NiPd14Sb (Amm2, orthorhombic) by r²SCAN → calculated band gap with SOC 0.00 eV
YCu2Se3 (C2/m, monoclinic) by r²SCAN → abs. cross section per particle volume (small sphere in water, 400–700 nm) 7.6 μm²/μm³, abs. cross section per particle volume (small sphere in water, 700–1350 nm) 12 μm²/μm³